Computed values

[ωB97X-D3(BJ)] the gas-phase abstraction Cu(iPr-amd) + Cl → Cu(CH3CH(CH2)NC(CH3)NCH(CH3)CH3) + HCl, iPr-amd: N,N'-diisopropylacetamidinate: C-H distance (reacting bond in the first reactant) = 1.10 Å, C-H Mayer bond order (reacting bond in the first reactant) = 0.97, Hirshfeld charge on the Cu in the first reactant = 0.36 e, Hirshfeld charge on the C at the reaction site in the first reactant = -0.13 e
[RPBE//r2SCAN+rVV10] clean (-111) facet of m-ZrO2, reaction Zr(hfac)* + Hhfac(g) → Zr(hfac)2* + H* (on O) at a top Zr atom (originally bonded to 6 O), 1.33 nm² cell (remark: not checked against measurements; a state may be metastable): reaction energy of the ligand's uptake = -0.16 eV
[ωB97M(2)//PBE0-D3(BJ)] gas-phase reaction SiCl4(C2H4) → SiCl4 + C2H4 (remark: not checked against measurements; a ligand is only loosely held): bond dissociation enthalpy at 298 K = 3.3 kJ/mol
[r2SCAN+rVV10] 2×1-reconstructed Si(100) with both atoms of each dimer terminated by one H apiece, (benzene)(1,3-cyclohexadiene)ruthenium adsorbed, 1.18 nm² cell (remark: not checked against measurements): molecular adsorption energy (negative if bound) = -0.57 eV
[r2SCAN+rVV10] molybdenite (molybdenum disulfide) [P63/mmc, #194], ruthenium in an interstitial position (remark: the spin is unsure; a lower state may be missing): unpaired electrons (charge +2) = 0.0, unpaired electrons (charge -1) = 1, unpaired electrons (charge -2) = 0.0, local moment on the Ru atom (charge -1, in its PAW sphere) = 0.36 μB
[B2GP-PLYP-D3(BJ)//ωB97X-D3(BJ)] gas-phase dissociation nBuSH → CH3CH2CH2CH2S + H, parent molecule: 1-butanethiol (remark: not checked against measurements): bond dissociation energy at 0 K = 3.56 eV
[DD-r2SCAN] Si2N2O [Cmc21], Ti on Si's site, in its lowest form at each charge (remark: the supercell may bias an open shell's anisotropy; not checked against measurements): slope of the formation energy with tensile biaxial strain in the (001) plane (charge -1, Fermi level at the valence band top) = -237 meV/%, slope of the formation energy with tensile strain under uniaxial stress along [100] (charge -1, Fermi level at the valence band top) = -139 meV/%
[DFT (PBEsol)] rutile TiO2 with 2 Y for Ti and 1 O vacancy in 12 formula units, lowest arrangement found, stress-free, space group Pm, the ideal rutile cell's axes a ≤ b, single domain at 0 K and fixed strain (remark: the same calculation in r2SCAN+rVV10 missed its lab check; the rutile cell can't hold a distortion that may lower it; a very soft mode makes the permittivity uncertain along one axis; functionals disagree on whether it's polar; the soft mode is very sensitive to the pseudopotentials; the cell is polar, so this may be a frozen ferroelectric's response; its symmetry isn't settled; undoped rutile TiO2 comes out much too soft): lowest principal static permittivity = 21.6, middle principal static permittivity = 47.5, lower bound on the highest principal static permittivity = 100